orthorhombic Ti2AgC in Cmcm, orthorhombic | r²SCAN | magnetic moment: 0.00 Bohr magnetons per atom
rhombohedral La6C2As5H6 in R-3m, rhombohedral | r2SCAN+D4 | magnetic moment: 0.00 Bohr magnetons per atom
triclinic Na4W5S20 in P1, triclinic | r2SCAN+rVV10 | magnetic moment: 0.00 Bohr magnetons per atom
hexagonal Zr2SbN2 in P6_3/mmc, hexagonal | r²SCAN | magnetic moment: 0.00 Bohr magnetons per atom
orthorhombic CdZnSeS in Pca2_1, orthorhombic | r²SCAN | magnetic moment: 0.00 Bohr magnetons per atom
MgBeSe2 in Pna21 | r²SCAN | magnetic moment: 0.00 Bohr magnetons per atom
rhombohedral Cs2Cu3O4 in R-3m, rhombohedral | r2SCAN+U+rVV10 (remark: the magnetic order is undecided) | magnetic moment: 0.33 Bohr magnetons per atom
triclinic Zn4In8Se15S in P1, triclinic | r²SCAN | magnetic moment: 0.00 Bohr magnetons per atom
rhombohedral copper(I) nitrate in R-3c, rhombohedral | r²SCAN | magnetic moment: 0.00 Bohr magnetons per atom
rhombohedral Li4GaAl3O8 in R-3m, rhombohedral | r²SCAN | magnetic moment: 0.00 Bohr magnetons per atom
monoclinic Mn3In2Cl8 in C2/m, monoclinic | r2SCAN+rVV10 | magnetic moment: 0.00 Bohr magnetons per atom
tetragonal TaNb2Pb in P4/nmm, tetragonal | r2SCAN+rVV10 | magnetic moment: 0.00 Bohr magnetons per atom
monoclinic CsPdBi in P2_1/m, monoclinic | rev-vdW-DF2 | magnetic moment: 0.00 Bohr magnetons per atom
elpasolite Cs2NaLaF6 | r²SCAN | magnetic moment: 0.00 Bohr magnetons per atom
tetragonal SrPbF4 in P4/mmm, tetragonal | r2SCAN+rVV10 | magnetic moment: 0.00 Bohr magnetons per atom
Ti16N19 in Fmmm | r²SCAN | magnetic moment: 0.00 Bohr magnetons per atom